First-principles data

* amorphous In₃GaZn₂O₈ capped with amorphous Al₂O₃, O atom (bonded to 1 H at 0.98 Å, 1 Zn at 1.95 Å and 1 In at 2.15 Å; bonded to the added H; 1.5 Å into the amorphous In3GaZn2O8 from the interface) at an O vacancy with added 2 H (charge +3; spin moment 1 μB; 1.9 Å into the amorphous In3GaZn2O8 from the interface) in a stack: HSE06 ΔSCF (remark: atoms' shifts narrowly missed their lab check; one small model of the interface; the mean of any spin-split line; includes a wider rearrangement of the stack; the passivant doesn't stay bonded at the defect) O 1s CLS vs. mean BE inside defect-free a-In₃GaZn₂O₈ 1.87 eV
* bare Mo(110), surface Mo atom (bonded to 10 Mo, and to 2 C of the adsorbate; 0.1 Å above the adsorbate-free surface's top heavy atom) beside reacted hexafluorobutadiene (split into C4F4 (on Mo) and 2 × F (on Mo)), coverage 0.89 per nm²: PBEsol ΔSCF on r2SCAN+rVV10 geometries (remark: its lab check passed, but had no case like this; other products may be lower) binding energy Eb of the molybdenum 3d5/2 level with respect to the Fermi energy after calibration to one experimental line 227.71 eV, Mo 3d5/2 CLS relative to the substrate component -0.19 eV
* amorphous SiO₂ layer on beta-Ga₂O₃(001), Ga atom (bonded to 5 O at 1.82 to 1.99 Å; 2.0 Å into the β-Ga2O3 from the interface) in a stack: HSE06 ΔSCF (remark: atoms' shifts narrowly missed their lab check; one small model of the interface) Ga 2p CLS vs. the average BE in the β-Ga₂O₃ interior 0.76 eV
* nitrogen incorporated in place of oxygen in the amorphous InGaZnO₄ network, O site originally coordinated by Ga (1.83 Å) and three In (2.11, 2.18, 2.27 Å), EF at the CBM, referenced to ½N₂ and ½O₂: DFT-HSE06 (remark: a learned potential made the glass; not checked against measurements, and a related check on crystals missed; one site in one model) E^f (q = +1) 5.69 eV, E^f (q = -1) 3.86 eV
* electron-induced loss of a singly charged chlorine cation from gas-phase Ta(SiH₃)Cl₄ leaving neutral Ta(SiH₃)Cl₃ and 2 free electrons: PBE0-D3(BJ)//ωB97X-D3(BJ) (remark: not checked against measurements) thermodynamic threshold (T = 0 K) 16.85 eV
* F⁻-assisted Si–O hydrolysis step in the aqueous etching of SiO₂ (modeled by the SiF₃-OSiH₃ cluster), explicit solvation by 3 further H2O, 1 mol dm⁻³ etchant, by an associative mechanism: r2SCAN-D4/SMD//B3LYP-D4 (remark: this method missed its lab check; the change with temperature is unreliable) log10 of the reaction rate per bond in 1/s from the Eyring equation at 80 °C with 1 M etchant 4.9
* the aqueous cleavage of the Si-C bond of Si(OH)3-CH2SiH3 (a cluster model of SiC or SiCO) by OH⁻, 6 further explicit waters, etchant at 1 mol/L, associative path: r2SCAN-D4/SMD//B3LYP-D4 (remark: this method missed its lab check) G_rel of the reactant complex (RC) at 25 °C, with the infinitely separated reactants set to zero -22.6 kJ mol⁻¹, first transition-state free energy referenced to the reactants at infinite separation (silicon–oxygen bond formation, 25 °C) 45.5 kJ mol⁻¹, Gibbs free energy change for forming the intermediate adduct from the separated reactants at 25 °C 26.0 kJ mol⁻¹, relative free energy of TS2 at 25 °C (Si-C cleavage and H transfer, separated reactants taken as zero) 91.4 kJ mol⁻¹, ΔG(separated reactants → product complex) at 25 °C -96.0 kJ mol⁻¹
* one rhodium atom on an unsupported 1H-phase MoSe₂ monolayer with one selenium vacancy on the upper side: rev-vdW-DF2 on r2SCAN+rVV10 geometries (remark: not checked against measurements) penetration barrier from above, relative to the landing site 3.14 eV, through-layer migration barrier for an atom landing on the lower face, relative to its landing site 1.12 eV
* reaction TaH₂F₃(g) + e⁻ → TaHF₃⁻(g) + H(g): B2GP-PLYP-D3(BJ)//ωB97X-D3(BJ) (remark: not checked against measurements) thermodynamic threshold (T = 0 K) 1.56 eV
* monoclinic (P21/c) HfO2 with Zr on 25% of the cation sites, with the dopants filling adjacent cation planes in turn, normal to the polar phase's c axis, stress-free, Hf24Zr8O64 cell: DFT (LDA) smallest of the three pseudocubic lattice parameters 5.057 Å, intermediate pseudocubic lattice parameter 5.152 Å, longest pseudocubic lattice parameter 5.221 Å
* 3C-SiC (F4̄3m), Mo-for-Si substitution, BTE-RTA, T = 300 K, q = +2, n_def = 1e20 cm⁻³, carrier-phonon scattering not included: HSE06 (partly with r2SCAN force constants) + T-matrix and Boltzmann transport (remark: the same calculation in r2SCAN missed its lab check on dopants that give free carriers; the defect's scattering is probably a little low; may not be converged in the phonon mesh; from a small supercell, whose images affect the defect strongly) phonon frequency at 50% cumulative lattice thermal conductivity 2.1 THz, MFP at the 50% point of the phonon thermal conductivity accumulation function 2400 nm
* isolated neutral He–Al atom pair, lowest-energy state found, with respect to the isolated atoms: scalar-relativistic MP2 (remark: not checked against measurements) interatomic potential at 0.25 Å 429.8 eV, interatomic potential at 0.3 Å 301.8 eV, interatomic potential at 0.35 Å 224.7 eV, interatomic potential at 0.4 Å 174.1 eV, interatomic potential at 0.45 Å 137.1 eV, interatomic potential at 0.5 Å 108.0 eV
* Si₂₇C₁₈O₄₅H₅₄ model of porous organosilicate glass (SiCOH) with two methyls for every three silicon atoms, reaction Si-O + NH3 → Si-NH2 + H-O of one molecule with one Si-O bond, one bond chosen as representative, 1.62 Å long, coordination 3 O + 1 C at the attacked Si and 2 Si at the leaving O, angle at that O 152°: r2SCAN on r2SCAN+rVV10 geometries (remark: the same calculation in r2SCAN+rVV10 missed its lab check on reaction energies; the glass is a bond-switching model) E(product) − E(empty glass) − E(free molecule) 0.78 eV
* gas-phase dissociation SnCl2(SMe2)⁺ → SnCl2 + Me2S⁺: ωB97M-V//ωB97X-D3(BJ) (remark: not checked against measurements) energy change on dissociation at 0 K 0.93 eV
* α-quartz SiO₂ (P3₂21), Cr-for-Si substitution, charge -1, spin 3/2, about C2 symmetry, nucleus: O with 2 Si at 1.60 to 1.63 Å, 3.62 Å from the atom with the most spin, mean of 2 alike: r2SCAN on HSE06 geometries ¹⁷O quadrupolar coupling constant CQ -5.35 MHz, net unpaired spin inside the atomic Voronoi polyhedron 0.002 electrons
* ordered Ge₀.₂₅Si₀.₇₅ (P4̄m2), Br-for-Ge substitution, ordered alloy, chemical potentials referenced to the elemental phases: DFT-HSE06 (remark: not checked against measurements) formation energy for EF in the middle of the band gap 3.09 eV, lowest-formation-energy charge state at midgap 1 e, formation energy at the VBM for charge state +2 2.39 eV, formation energy at the VBM for charge state +1 2.63 eV, formation energy at the VBM for charge state 0 3.37 eV